First-principles data

r2SCAN+rVV10 predicts that an isolated slab with 6 metal-atom layers built from bulk P42/nmc ZrO2 in the (101) orientation (indexed on a 3.6 × 3.6 × 5.2 Å cell, bare, doped with 1 Ge for Zr per 45 Å² cell, dopants in the outermost cation layer) (remark: not checked against measurements) has an average ECN of Ge of 4.0, a mean Ge–ligand bond length of 1.811 angstrom, an average Bader charge of Ge of 2.40 e and an average change in bond vectors far from the dopants of 0.01 angstrom.